According to optB86b-vdW on r2SCAN geometries, Mo impurity in trigonal diniobium nitride (Nb₂N) (P3̄1m) (rich limits set by the pure elements or spontaneous vacancies, ignoring other compounds) (remark: the same calculation in r2SCAN missed its lab check; this route is in doubt) has an activation energy for Nb-vacancy-mediated diffusion at equilibrium under Nb-rich conditions, referenced to the most stable site of 6.14 eV and an activation energy for Nb-vacancy-mediated diffusion at equilibrium under N-rich conditions, referenced to the most stable site of 4.56 eV.